evGW0@r2SCAN predicts that BeCd3SeTe3 in Pmm2 has a theoretical bandgap energy of 1.92 eV.
PET-OMat-S (machine-learned potential) predicts that AgHgBi2As2 in Pm (remark: without LO-TO splitting) has a highest-frequency Γ mode without LO–TO splitting of 147 cm⁻¹.